First-principles data

Calculations on GB diffusion of C in bcc Mo (along the Σ5(210)[001] STGB) with r²SCAN (remark: this method missed its lab check) yield a segregation energy from the energetically most favorable site in bulk molybdenum (negative if exothermic) of -2.31 eV.